DFT results

DFT (PBE) predicts that trigonal Zn3HgS4 (P3m1) (-0.75% biaxial strain in the (0001) plane) has an electron effective mass of 0.13 m₀. DFT (PBE) gives tetragonal HfZrBa2O6 (P4/mmm) an electron effective mass of 0.48 m₀. Experimentally, TiO2 (anatase, I41/amd) has an electron mass of 1 m_e (smallest effective mass, slightly oxygen-deficient). DFT (PBE) predicts that rutile TiO2 (P42/mnm) (remark: doubtful) has an electron effective mass of 0.86 m₀. r2SCAN+SOC predicts that Hf3ZrO8 (I-42m) (on the lattice of Hf3TiO8) has an electron effective mass of 0.94 m₀. revPBE gives orthorhombic TiSiO4 (Cmmm) an electron effective mass of 0.85 m₀. DFT (PBEsol) predicts that InScZnO4 (R3m) has an electron effective mass of 0.26 m₀. DFT (PBEsol) predicts that hexagonal AlNaSiO4 (P63) has an electron effective mass of 0.50 m₀. rVV10 predicts that orthorhombic AlGaB2N4 (Pmm2) has an electron effective mass of 0.49 m₀. DFT (PBEsol) gives trigonal Ga2InN3 (P3m1) (+1.2% uniaxial strain along [1-100]) an electron effective mass of 0.07 m₀. DFT (PBEsol) predicts that 4H-MnBaO3 (+3% biaxial strain in the (11-20) plane) (remark: not the ground state) has an electron effective mass of 0.71 m₀. DFT-LDA gives tetragonal HfAl2SrO6 (P4/mmm) an electron effective mass of 0.55 m₀. When Ga2Te3 (α, cubic, F-43m) is measured, the electron mass is 0.39 m_e. GLLB-SC gives monoclinic Ga2Te3 (Cc) (remark: doubtful) an electron effective mass of 0.31 m₀. rev-vdW-DF2 gives tetragonal HfO2 (+1.5% biaxial strain in the (001) plane) an electron effective mass of 0.76 m₀. DFT-LDA gives trigonal ScGe2SbSe5 (P3m1) (-2.25% biaxial strain in the (0001) plane, other dimensions held) (remark: doubtful: the gap is so narrow that the bands may be inverted) an electron effective mass of 0.55 m₀. DFT (PBEsol) gives Y2O2Se (P-3m1) (+1% uniaxial strain along [0001]) an electron effective mass of 0.61 m₀. rSCAN gives a nanosheet of ZrSSe (+2% biaxial strain in its plane) an electron effective mass of 0.56 m₀. DFT (PBEsol) gives orthorhombic ScLiSe2 (Imma) an electron effective mass of 0.39 m₀. RPBE predicts that CdZn3O4 (Cm) (+2% uniaxial strain along [100]) has an electron effective mass of 0.09 m₀. DFT (PBEsol) gives trigonal AlYIn2N4 (P3m1) an electron effective mass of 0.14 m₀. DFT (PBE) gives YAlO3 (Imma) (+1.5% uniaxial strain along [001]) an electron effective mass of 0.81 m₀. When SiO2 (amorphous) is measured, the electron mass is 0.5 m_e (film, tunnelling effective mass, thermally grown thin oxide, Fowler-Nordheim tunnelling). DFT (PBE) gives orthorhombic tridymite (SiO2) (C2221) (+1% uniaxial strain along [100]) an electron effective mass of 0.56 m₀. GLLB-SC gives trigonal ScGe2SbS5 (P3m1) an electron effective mass of 0.75 m₀. When ZnS (phase not stated) is measured, the electron mass is 0.28 m_e (at Γ). DFT (PBE) gives 8H-ZnS (P63mc) an electron effective mass of 0.17 m₀. DFT (PBEsol) gives orthorhombic Al2Ga4P5As (Pmm2) (-1.5% uniaxial strain along [010]) an electron effective mass of 0.37 m₀.